First-principles data

At the PBEsol level, CaMgFeH6 (F-43m) shows an a of 6.650 Å, a ρ of 2.852 g cm⁻³, a mean NN distance of 1.750 Å, a minimum distance from Ca to its nearest neighbors of 2.353 Å and a longest center-to-vertex distance in the Ca coordination polyhedron of 2.353 Å.
According to HSE06@PBE, rubidium gallium hydride (RbGaH4) (I-4m2) (+3% shear strain between [001] and [110]) has a calculated electronic band gap of 4.94 eV.
At the PBEsol level, CdZnO2 (R3m) shows a V/N of 13.9 A^3/atom.
According to PBEsol, Fe4Se3Te (Pmm2) (+1% biaxial strain in the (001) plane) has an a of 3.838 Å, a lattice constant b of 4.957 Å, a unit cell dimension c of 6.541 Å, a ρ of 7.845 g cm⁻³, a mean NN distance of 2.455 Å and a minimum distance from Fe to its nearest neighbors of 2.398 Å.